DFT (r2SCAN) predicts that LaCr2C2 in Fddd has a partial DOS of La 5d states at EF per eV and La atom of 0.30, a partial DOS of La 4f states at EF per eV and La atom of 0.062, a partial DOS of Cr 3d states at EF per eV and Cr atom of 0.70 and a partial DOS of C 2p states at EF per eV and C atom of 0.10. DFT (r2SCAN) predicts that Y2Ir4CuSi3 in P-4m2 has a plasma energy ħω_p of 3.42 eV, a r.m.s. Fermi speed of 3.76 ×10⁵ m/s, a ρ0 × λ of 17.6 ×10⁻¹⁶ Ω m², a smallest intraband plasma frequency of 2.27 eV, a maximum plasma frequency of 3.87 eV and a resistivity × MFP along the best axis of 14.0 ×10⁻¹⁶ Ω m². DFT (r2SCAN) predicts that Y2Pd5Pt5 in Pmmm has an optical absorption per unit volume of a small spherical particle in water between 400 and 700 nm of 16 μm²/μm³ and an optical absorption per unit volume of a small spherical particle in water between 700 and 1350 nm of 4.0 μm²/μm³. DFT (r2SCAN) predicts that Ag5ZnAl6 in C2/m has a partial DOS of Ag 4d states at EF per eV and Ag atom of 0.063, a partial DOS of Zn 3d states at EF per eV and Zn atom of 0.013 and a partial DOS of Al 3p states at EF per eV and Al atom of 0.31. DFT (r2SCAN) gives AgS2O7 in P-1 an effective density of states in the valence band at room temperature of 2.6e+20 cm⁻³, a ΔE to next VB (same spin) of 0.41 eV and an energy separation between the spin-up and spin-down valence-band maxima of 0.13 eV. DFT (r2SCAN) gives ZrRhCu in Imm2 an E_f of -0.52 eV/atom. DFT (r2SCAN) predicts that the 121Sb nuclear gamma resonance (NGR) spectrum of SrPdCuSb2 in I-4m2 has a δ(Sb) relative to InSb of 0.84 mm/s, a quadrupole coupling eQV_zz at the Sb site of -9.85 mm/s, a Sb-site Vzz of 22.5 ×10²¹ V/m² and a η of the EFG at Sb of 0.01. r2SCAN+rVV10 predicts that C14H10ClN3S2 in P2_1 has a S 3p PDOS per atom integrated over occupied states of 3.9, a sulfur 3p band centre (filled states only, valence band top at zero) of -3.11 eV, a Cl 3p PDOS per atom integrated over occupied states of 5.0 and a chlorine 3p band centre (filled states only, valence band top at zero) of -3.39 eV.